With r²SCAN, we obtain for the VW2B4(017) surface (Immm, #71) a specific surface energy of 2.76 J/m2.
With HSE06, we obtain for Sm2O2(CO3) (C2/c, #15) (remark: 4f levels left out) a calculated smallest direct band-gap energy E_g,dir of 5.81 eV.
With PBEsol, we obtain for ThCoGaH2 (P63/mmc, #194) a rigidity modulus of 35 GPa and a Young's modulus E of 98 GPa.
With r²SCAN, we obtain for MnCo (Cmmm, #65) a rigidity modulus of 100 GPa and a Young's modulus E of 243 GPa.
With r²SCAN, we obtain for Ta2B (I4/m) a rigidity modulus of 186 GPa and a Young's modulus E of 449 GPa.
With r²SCAN, we obtain for Ba4Nb3O12 (P63mc, #186) a density of 5.99 g cm⁻³, a signed distance to the hull of all other phases (positive above) of 84 meV/atom, an E_coh per atom of 6.28 eV per atom and a DOS at the Fermi level of 0.34 per eV per atom.
Calculations on Cu7Zr16N16Se12 (Pm, #6) with r²SCAN yield a density of 6.44 g cm⁻³, a signed distance to the hull of all other phases (positive above) of 38 meV/atom, an E_coh per atom of 5.90 eV per atom and a DOS at the Fermi level of 0.07 per eV per atom.
With r²SCAN, we obtain for Cs2Sc12Ge3S12 (C2/m, #12) an atomic volume of 22.3 Å³/atom.
With r²SCAN, we obtain for the (011) surface of BaIrIn4 (Pmma) a workfunction of 2.61 eV.
Calculations on Zr3Ti2Ge3 (P63/mcm, #193) with r²SCAN yield a density of 6.72 g cm⁻³, a signed distance to the hull of all other phases (positive above) of -10 meV/atom, an E_coh per atom of 5.63 eV per atom and a DOS at the Fermi level of 0.46 per eV per atom.
With r²SCAN, we obtain for ZnSc4N3 (P63/mmc, #194) a max. atomic moment of 0.04 μB, a spontaneous magnetization of 0.03 T and an absolute value of the spin polarization at E_F of 42 %.
Calculations on interstitial Ag (Ag_i) in CdIn10GeTe12Se6 (P1, #1) with r2SCAN+rVV10 yield an effective volume of one added silver atom of 22.1 Å³ and a change in total magnetization of the cell upon insertion of one Ag atom of 0.00 μB.